Computed values

At the r2SCAN level, the NbWB₃ (131) surface in Cmcm shows a vacuum work function of 4.51 eV. At the r2SCAN level, the Y₇Rh₃ (101̄0) surface in P6₃mc shows a vacuum work function of 2.89 eV. At the r2SCAN level, the Sr₂Rh₇P₆ (001) surface in P4̄2₁m shows a vacuum work function of 4.18 eV. At the r2SCAN level, the LuZrGe₄ (110) surface in Amm2 shows a vacuum work function of 4.02 eV. According to r2SCAN, the FeNiAl₅ (130) surface in Cmcm (treated as non-magnetic) has a vacuum work function of 4.43 eV. At the r2SCAN level, the C15 LaMg₂ (211) surface shows a vacuum work function of 3.30 eV. According to r2SCAN, the Pd₃Ag₆Au₂ (021) surface in P1̄ has a vacuum work function of 4.69 eV. At the PBEsol level, the Ti₄V₃ (022̄7) surface in R3̄m shows a vacuum work function of 3.50 eV.